Computed values

r2SCANh predicts that η-TiNi₃ in #194 has an isotropic modulus of rigidity of 113 GPa, an isotropic Young's modulus of 289 GPa, an orientation-averaged Poisson's ratio of 0.283, an elastic constant C11 of 386 GPa, an elastic constant C12 of 151 GPa and an elastic constant C13 of 127 GPa. rev-vdW-DF2 gives CsCl-type PdAl a cell length a of 3.061 Å. Experimentally, PdAl (Pm-3m) has a = 3.036 Å (CsCl type, high-temperature phase).